| Formula | Space group | Case | Method | Remark | Result |
|---|---|---|---|---|---|
| ordered In2CS0.5Se0.5 | No. 82 | - | HSE12s | - | volume per atom 21 Å³ per atom |
| Ca3ZnN2O | P4/mmm | - | GGA-PBEsol | - | bulk modulus B 95 GPa |
| WNi3Zn2 | P4/mmm | - | r²SCAN | - | volume per atom 12 Å³ per atom |
| RuNO2F6 | Cmmm | at 4.5 GPa | SevenNet-0+D3(BJ) (machine-learned potential) | - | volume per atom 12 Å³ per atom |
| Zr3S2Se4 | No. 146 | - | HSE06+D3 | - | volume per atom 25 Å³ per atom |
| ordered Cd0.5Zn0.5Te | No. 25 | (001)-plane biaxial strain: -2% | r²SCAN | - | strain energy 4.298 meV atom⁻¹; mean in-plane stress (negative in compression) -1.107 GPa |
| Ca2FeO2F2 | No. 139 | - | PBEsol+SOC | - | theoretical bandgap energy 0.0 eV |
| AuMgCuZn | No. 216 | - | GGA-PBEsol | - | average DOS within approximately ±0.2 eV of the Fermi level 0.260 states/eV per atom; mean Fermi velocity ⟨v_F⟩ 12.63 10⁵ m/s; elastic tensor component C11 110.4 GPa; elastic tensor component C12 115.6 GPa; elastic tensor component C44 82.13 GPa; direction-averaged Drude plasma frequency 8.621 eV |
| Na2LiAg3C6 | No. 155 | - | BLYP | - | ΔH_f 0.0 eV/atom |
| TaTi3 | No. 139 | using the TaAl3 cell parameters | HISS | - | average DOS within approximately ±0.2 eV of the Fermi level 0.894 states/eV per atom; mean Fermi velocity ⟨v_F⟩ 3.949 10⁵ m/s |
| HfS (hafnium monosulfide) | No. 194 | - | r²SCAN | without LO-TO splitting | highest phonon wavenumber at q = 0 (without LO–TO splitting) 315 cm⁻¹ |
| ordered Mg0.5Zn0.5Se | No. 33 | - | PET-OMat-S+D3(BJ) (machine-learned potential) | - | ΔH_f -0.9 eV/atom |